Calculated properties

formula  space group  case  theory  remark  mean bond length at the Fe site for 12-fold coordination [Å]
CrFeIr6  Pmma  periodic 2/2 multilayer  PBEsol  not the ground state  2.678